DFT results

formula; space group; method; theoretical excess of the least direct gap over the band gap, by the optimally tuned hybrid [eV]
PbCa3Se4; I4/mmm; an optimally tuned hybrid (PBE-based, with a spin-orbit correction); 0.00
IrSi3P3; Cm; an optimally tuned hybrid (PBE-based, with a spin-orbit correction); 0.57